{"compound": "Al3Sc", "space_group": "Pm-3m", "system": "Mg on Sc's site", "method": "PBEsol + defect scattering theory", "remark": "not checked against measurements", "residual resistivity in the dilute limit [μΩ cm per at.%]": 7.82}
{"compound": "amorphous SiO₂ with 4.1×10¹⁴ OH/cm²", "system": "reaction [C2H3O2]* + WF6 → F* + [C2H3O2]WF5 at a full inhibitor layer of acetic acid (bound by AcOH + OH* → C2H3O2* + H2O; 3.4 per nm²), less one molecule per cell,, 1.45 nm² cell, gas at 10 Pa", "method": "transition-state theory on rev-vdW-DF2//r²SCAN+rVV10", "remark": "not checked against measurements; an unconfirmed saddle; one patch of a glass that a learned potential made; the slab has a lower form; with estimated vibrations", "log10 of the net rate per site in s⁻¹, ignoring competing reactions (250 °C)": -8.1, "log10 of the net rate per site in s⁻¹, ignoring competing reactions (400 °C)": -6.8, "log10 of the net rate per site in s⁻¹, ignoring competing reactions (550 °C)": -5.9}
{"compound": "InGaZnO₄ with an amorphous structure", "system": "Ga atom (neighbours O at 1.83, 1.83, 1.87 and 1.88 Å; nearest metal Ga at 2.96 Å; 2.4 Å from the defect) at interstitial H (charge +1; as a hydroxyl; nearest metals Ga at 2.4 Å, Zn at 2.5 Å, Zn at 2.7 Å, Zn at 2.8 Å and Ga at 3.0 Å)", "method": "LAK ΔSCF on r²SCAN geometries", "remark": "not checked against measurements; a learned potential made the glass; without the cell's charged background, about 0.2 eV higher per unit of positive charge", "core-level Ga 2p binding-energy shift (relative to its element's mean in the defect-free film) [eV]": 0.51}
{"compound": "hexagonal tungsten carbide", "space_group": "P6̄m2, #187", "system": "r2SCAN structure", "method": "HSE06 + Boltzmann transport with a constant relaxation time", "remark": "the same calculation in r2SCAN missed its lab check on Hall coefficients for a constant mean free path", "ordinary weak-field Hall coefficient at 295 K (negative if electron-like) (field along a) [×10⁻¹⁰ m³/C]": 21.4, "ordinary weak-field Hall coefficient at 295 K (negative if electron-like) (field along c) [×10⁻¹⁰ m³/C]": 24.2, "ordinary weak-field Hall coefficient at 295 K (negative if electron-like) (averaged over directions) [×10⁻¹⁰ m³/C]": 22.3}
{"compound": "gaseous Si(iPr)4", "system": "name: tetraisopropylsilane", "method": "r²SCAN-D4//ωB97X-D3(BJ)", "remark": "not checked against measurements", "vertical ionization energy [eV]": 8.39, "adiabatic ionization energy [eV]": 7.84}
{"compound": "[Co(H₂O)₆]²⁺ + CH₄N₂S ⇌ [Co(CH₄N₂S)(H₂O)₅]²⁺ + H₂O in water", "system": "ligand, in any protonation state: thiourea", "method": "ωB97M-V/C-PCM//B3LYP-D4 with no outer waters", "remark": "the same calculation in ωB97M-V/SMD missed its lab check", "log10 of the binding constant at 25 °C": -0.3}
{"compound": "reaction Mo((CH3)3CN)2(N(CH3)2)2* → Mo((CH3)3CN)2(CH3NCH2)(N(CH3)2)* + H* on Mo(110) precovered with 4.6 H per nm²", "system": "1.75 nm² cell", "method": "rev-vdW-DF2", "remark": "this method missed its lab check on clean surfaces' barriers", "activation barrier from the adsorbed reactant [eV]": 0.38, "energy of the transition state relative to the gas-phase reactant [eV]": -4.23, "energy of the transition state less that on the clean surface, both relative to the gas [eV]": 0.04}
{"compound": "neutral complex [Si(C₆H₅O₃)(OH)₃] in water", "system": "tetrahedral, singlet, ligand bound by 1 phenolic O; ligand, in any protonation state: maltolate", "method": "ωB97M-V/SMD//B3LYP-D4 with no outer waters", "HOMO energy [eV]": -9.013, "LUMO energy (may be a diffuse state) [eV]": 0.557, "continuum solvation energy [kJ/mol]": -66.6, "dipole moment [D]": 10.47}
{"compound": "bare Rh(111)", "system": "N atom (in C6H18HfN3; bonded to 2 C and Hf, and to Rh of the surface; one of 2 alike) of the adsorbed product of the step Hf(NMe2)4 → Hf(NMe2)3* + NMe2*, coverage 1.01 per nm²", "method": "r²SCAN on r²SCAN+rVV10 geometries", "remark": "the product may have lower forms", "Bader charge of N (ground state) [e]": -1.21, "Bader charge of N (with the core hole, counting its charge) [e]": -1.19, "adsorbate's gain of Bader electrons with the core hole (which overstates the charge transfer)": 0.70}
{"compound": "amorphous 1:3:2 indium-gallium-zinc oxide", "system": "Zn atom (bonded to 4 O at 1.95 to 2.08 Å), defect-free, quenched sample 3", "method": "LAK on r²SCAN geometries", "remark": "such values missed their lab check; a learned potential made the glass", "quadrupole coupling C_Q of ⁶⁷Zn [MHz]": 8.7}
{"compound": "gas-phase reaction Zr(MeCp)(NH2)3 → Zr(MeCp)(NH2)2 + NH2", "method": "ωB97M-V//PBE0-D3(BJ)", "remark": "not checked against measurements", "bond dissociation enthalpy at 298 K [kJ/mol]": 396.6, "Gibbs energy of reaction at 298 K and 1 bar [kJ/mol]": 345, "Gibbs energy of reaction at 500 K and 1 bar [kJ/mol]": 311, "Gibbs energy of reaction at 700 K and 1 bar [kJ/mol]": 278}
{"compound": "Sn(NMe2)4 adsorbed on bare anatase TiO2(101)", "system": "coverage 0.52 per nm², intact", "method": "ωB97M-V//r²SCAN+rVV10", "remark": "not checked against measurements", "adsorption energy (negative if bound) [eV]": -2.54}
{"compound": "complex of one indium vacancy and 3 hydrogen atoms near the a-Al₂O₃/a-In₃GaZn₂O₈ interface", "system": "2.3 Å into the amorphous In3GaZn2O8 from interface 1", "method": "hybrid DFT (HSE06)", "remark": "one site in one model; the defect moves or rebonds away from this site; not checked against measurements", "binding energy (positive if bound) relative to 3 separate atoms of interstitial H 5.3 Å into the amorphous In3GaZn2O8 (Fermi level at mid-gap of amorphous In3GaZn2O8) [eV]": -0.80}
{"compound": "tetragonal PbTiO₃ with Hf replacing Ti at the 180° domain wall on (100)", "system": "with a and b clamped to SrTiO3, charge 0, defect at (0.5, 0.5, 0.5) of the non-polar parent's cell, one defect per 65 Å² of wall", "method": "PBEsol on r²SCAN+rVV10 geometries", "remark": "not checked against measurements", "binding energy to the wall (positive if they attract) [eV]": 0.071, "size of its energy difference between the two domains [eV]": 0.000}
{"compound": "wurtzite ZnO with 25% Be on the cation sublattice", "system": "(0001) film at 0% biaxial strain, one quasi-random Zn36Be12O48 cell", "method": "DFT (LDA)", "remark": "the same calculation in r2SCAN+rVV10 missed its lab check", "optical permittivity perpendicular to c": 4.21, "optical permittivity along c": 4.30}
{"compound": "β-Si3N4(0001) with 6.0 OH and 6.0 NH per nm²", "system": "etch step (*N)2(*NH)SiF + HF(g) + NH3(g) → (*N)2SiF2···*NH2 + NH3(g) (HF adding across the Si-N back bond (to *NH), with NH3 as the proton's relay), 1.50 nm² cell", "method": "r²SCAN+rVV10", "remark": "the surface is metastable, as it has a lower form", "length of the new Si-F bond in the product [Å]": 1.66, "length of the new N-H bond in the product [Å]": 1.03}